Calculated properties

crystal  space group  case  theory  mean NN distance [Å]  average distance from the Se site to the atoms in its nearest-neighbour shell [Å]
K3SbSe3  R3m  on the lattice of K3SbTe3  DFT (r2SCAN)  2.910  2.579